Computed values

| Crystal | Space group | System | Method | Result |
|---|---|---|---|---|
| MgCu2Be3 | P6/mmm | (10-10) slab, slab: large | DFT (r2SCAN) | r²SCAN adsorption energy of Cl -2.36 eV; r²SCAN adsorption energy of OH -2.15 eV; r2SCAN adsorption energy of Cl relative to that of OH -0.21 eV |
| RbBa2AsO | Pnma | - | r2SCAN+rVV10 | net magnetic moment μ 0.00 μ_B/atom |